{"compound": "interfacial As hop via Si³⁺-O-Si⁴⁺ ((110) Si/SiO2, model A, crossing site 6, θ(Si-O-Si) = 131°)", "method": "HSE06 hybrid DFT", "site energy difference (final site minus initial site) [eV]": 0.284, "migration energy [eV]": 0.761}
{"compound": "B migration along the O–Si⁴⁺–O path in a-SiO2 containing an oxygen vacancy (around site 13, Si–O–Si angles 120° and 151°)", "method": "PET-MAD (a learned potential)", "site energy difference (final site minus initial site) [eV]": -0.181, "migration energy [eV]": 2.14}
{"compound": "sulfur diffusion via Si¹⁺–Si¹⁺–O in model D of the Si(110)/SiO2 interface (entry 17, d(Si–Si) = 2.40 Å, ∠Si–O–Si = 128°) at an applied strain of +4.0%", "method": "HSE06 (CP2K, on a learned potential's structure)", "site energy difference (final site minus initial site) [eV]": 2.73, "migration energy [eV]": 4.11}
{"compound": "Si hopping along O-Si⁴⁺-O in amorphous SiO2, model A (around 79: Si-O-Si 137° and 138°) at -3.0% strain", "method": "PET-MAD (a learned potential)", "site energy difference (final site minus initial site) [eV]": 0.453, "migration energy [eV]": 1.52}